First-principles data

the reaction Ir(C2H4)2(acac)* → Ir(C2H4)(acac)* + C2H4* on Ir(111) precovered with 6.2 CH3 per nm², 1.61 nm² cell, acac: acetylacetonate
functional: harmonic transition-state theory on RPBE//rev-vdW-DF2
remark: a lower path may have been missed; no saddle was found on the path; may be too fast, as any rise to the separated fragments isn't counted; the reactant is unbound in this method, so this means little
log10 k_fwd (s⁻¹) at 200 °C: -35.1
log10 k_fwd (s⁻¹) at 300 °C: -26.6
log10 k_fwd (s⁻¹) at 400 °C: -20.7

Ru(p-cymene)(1,3-cyclohexadiene)* → Ru(cyclo[C(CH(CH2)(CH3))CHCHC(CH3)CHCH])(1,3-cyclohexadiene)* + H* on the Ru(10-15) surface bearing 5.9 NH per nm², 1.69 nm² cell, chd: 1,3-cyclohexadiene, cymene: p-cymene
functional: harmonic transition-state theory on RPBE//rev-vdW-DF2
remark: the layer rearranges into a higher form than its reference, and a lower one may exist; an adsorbate's ring lies on the surface, and has nearly left its metal; an adsorbed state may be short-lived; the search may have missed a lower arrangement of the layer; a lower path, on which other bonds change too, may exist; may be too fast, as any rise to the separated fragments isn't counted; the reactant is unbound in this method, so this means little
log10 k_fwd (s⁻¹) at 200 °C: 1.1
log10 k_fwd (s⁻¹) at 300 °C: 3.1
log10 k_fwd (s⁻¹) at 400 °C: 4.4

elementary step CHCHCCHCHCHCCH* + O* → CHCHCCHCHCHCC* + OH* on Rh(100)
functional: harmonic transition-state theory on rev-vdW-DF2
remark: this method missed its lab check on barriers
log10(kf/s⁻¹) at 200 °C, per site at unit coverages: 0.7
log10(kf/s⁻¹) at 300 °C, per site at unit coverages: 2.8
log10(kf/s⁻¹) at 400 °C, per site at unit coverages: 4.3
base-10 logarithm of the per-site reverse rate constant in s⁻¹ at 300 °C and unit coverages: 4.6

splitting of surface-bound SiHCl3 into adsorbed SiHCl2 and one chlorine adatom on the silicon-terminated (112) face of tetragonal WSi2 precovered with 6.4 bromine atoms per square nanometer, 1.24 nm² cell
functional: harmonic transition-state theory on r2SCAN+rVV10//rev-vdW-DF2
remark: the same calculation in rev-vdW-DF2 missed its lab check on clean surfaces' barriers; the surface itself rearranges; the layer has a lower arrangement that the search missed; the barrier may be too high, as the path starts above the reactants' lowest state; the layer rearranges into a higher form than its reference, and a lower one may exist
log10 k_fwd (s⁻¹) at 200 °C: -11.6
log10 k_fwd (s⁻¹) at 300 °C: -7.5
log10 k_fwd (s⁻¹) at 400 °C: -4.6

the reaction Al(CH3)2Cl* → Al(CH3)Cl* + CH3* on Al/Co-terminated CoAl(110) precovered with 6.6 Cl per nm², 0.91 nm² cell
functional: harmonic transition-state theory on optB88-vdW//rev-vdW-DF2
remark: the same calculation in rev-vdW-DF2 missed its lab check on clean surfaces' barriers; an adsorbed state may be short-lived; the program warned about an electronic state; the layer rearranges into a higher form than its reference, and a lower one may exist; may be too fast, as any rise to the separated fragments isn't counted
log10 k_fwd (s⁻¹) at 200 °C: 9.4
log10 k_fwd (s⁻¹) at 300 °C: 9.9
log10 k_fwd (s⁻¹) at 400 °C: 10.2

*Al(C2H5)2 → *Al(C2H5) + *C2H5 on the Al-terminated (100) facet of NiAl
functional: harmonic transition-state theory on RPBE//rev-vdW-DF2
log10 k_fwd (s⁻¹) at 200 °C: 11.5
log10 k_fwd (s⁻¹) at 300 °C: 11.6
log10 k_fwd (s⁻¹) at 400 °C: 11.7
base-10 logarithm of the per-site reverse rate constant in s⁻¹ at 300 °C and unit coverages: 2.5

(CH3)2NNH2(ads) → CH3N(CH2)NH2(ads) + H(ads) on Mo(110) at a F precoverage of 10.7 nm⁻², 1.12 nm² cell
functional: harmonic transition-state theory on RPBE//rev-vdW-DF2
remark: the layer rearranges into a higher form than its reference, and a lower one may exist; the layer has a lower arrangement that the search missed; the barrier may be too high, as the path starts above the reactants' lowest state; may be too fast, as any rise to the separated fragments isn't counted
log10 k_fwd (s⁻¹) at 200 °C: 4.7
log10 k_fwd (s⁻¹) at 300 °C: 6.1
log10 k_fwd (s⁻¹) at 400 °C: 7.2

the reaction Si3H8* → SiH3SiH2* + SiH3* on Si-terminated CoSi2(111) precovered with 5.4 Co per nm², 1.12 nm² cell
functional: harmonic transition-state theory on RPBE//rev-vdW-DF2
remark: a pose with a barely broken bond is lower; an adsorbed state may be short-lived; it may split as it lands; the program warned about an electronic state; the path may rise further; only an estimate, as no saddle converged
log10 k_fwd (s⁻¹) at 200 °C: 8.7
log10 k_fwd (s⁻¹) at 300 °C: 9.5
log10 k_fwd (s⁻¹) at 400 °C: 10.0